First-principles data

With rev-vdW-DF2//r2SCAN+rVV10, we obtain for C2H4 adsorbed on α-cristobalite SiO2(101) with 4.9 F per nm² (coverage 0.61 per nm², intact) (remark: not checked against measurements) a ΔE_ads (negative means binding) of -0.21 eV.
With HSE06 hybrid DFT, we obtain for Pd_Hf in monoclinic HfO₂ in P2₁/c (charge +1, spin 1/2, about C1 symmetry, nucleus: O with 1 Pd at 1.97 Å and 3 Hf at 2.16 to 2.30 Å, 3.97 Å from the atom with the most spin) a ¹⁷O Fermi contact term of 4.17 MHz, a ¹⁷O dipolar hyperfine coupling T (A∥ = a_iso + 2T) of 2.83 MHz, a ¹⁷O C_Q of -7.40 MHz, an asymmetry parameter η of 0.11, a site spin magnetisation (Voronoi-cell integration) of -0.010 electrons and a local s-channel spin population (PAW-sphere projection) of -0.001 electrons.